At the harmonic transition-state theory on r2SCAN+rVV10//rev-vdW-DF2 level, HCOO(a) → CO2(a) + H(a) on the Ru(10-15) facet (remark: the same calculation in rev-vdW-DF2 missed its lab check on barriers) shows a base-10 logarithm of the forward reaction rate constant in s⁻¹ at 200 °C of 3.2, a base-10 logarithm of the forward reaction rate constant in s⁻¹ at 300 °C of 4.8, a base-10 logarithm of the forward reaction rate constant in s⁻¹ at 400 °C of 6.0 and a log₁₀(k_−1/s⁻¹), reverse step, per site with θ = 1 for each reacting adsorbate, T = 300 °C of 3.7. At the harmonic transition-state theory on r2SCAN+rVV10//rev-vdW-DF2 level, BH3* → BH2* + H* on Mo(110) precovered with 23.2 B/nm² (surface cell area 1.12 nm²) (remark: the same calculation in rev-vdW-DF2 missed its lab check on clean surfaces' barriers) shows a base-10 logarithm of the forward reaction rate constant in s⁻¹ at 200 °C of 12.3, a base-10 logarithm of the forward reaction rate constant in s⁻¹ at 300 °C of 12.5, a base-10 logarithm of the forward reaction rate constant in s⁻¹ at 400 °C of 12.6 and a log₁₀ of the surface reaction probability per collision from the gas phase at 300 °C of 0.0.